Calculated properties

| Compound | Symmetry | Case | Method | Remark | Result |
|---|---|---|---|---|---|
| Ni2Pd3Fe3Mn2(110) | P4mm, #99 | film thickness 7.6 Å | r2SCAN | not the ground state | work function 4.42 eV |
| Al2Ta3C | P4132, #213 | - | PET-OMAD-S (machine-learned potential) | - | volume per atom 14.5 A^3/atom |
| Al2SrH2(11-20) | P-3m1, #164 | film thickness 13.5 Å | HSE06 | - | computed band gap Eg 0.00 eV |
| Ti2LaBaO5 | P4/mmm, #123 | hafnium incorporated on the barium sublattice, 1 out of 4 | vdW-DF-cx | - | DOS within ~0.4 eV of EF 0.503 states/eV per atom |
| hafnium lead carbide MAX phase(11-20) | - | film thickness 5.0 Å | r2SCAN | - | DOS within ~0.2 eV of EF 0.595 states/eV per atom |
| hafnium ditelluride | P-3m1, #164 | ε_biaxial = -2.4%, strain plane (0001) | LDA | - | DOS within ~0.4 eV of EF 0.326 states/eV per atom |
| Al3CuTi2 | R-3m, #166 | - | PBEsol | - | DOS within ~0.4 eV of EF 0.869 states/eV per atom |
| FrCu3S2 | P-3m1 | neutral S-on-Cu antisite, 36-atom cell | r2SCAN | doubtful | total spin moment per cell 0.484 μ_B; largest atomic spin magnetic moment 0.073 μ_B |
| hexagonal LaH3O3 | P63/m | (0001) surface, 7.6 Å film | HSE06 | - | computed band gap Eg 5.62 eV |
| AlCr2(10-10) | P-3m1, #164 | film thickness 14.1 Å | WC | doubtful: it includes the strain energy of another functional's geometry | surface energy σ 3.54 J/m² |
| MnSe | P63mc | (10-10) surface, 3.6 Å film | HSE06 | not the ground state | electron affinity (EA) 2.90 eV |
| Pt3IrHf12 | Fm-3, #202 | - | PBEsol | - | formation enthalpy -0.54 eV/atom |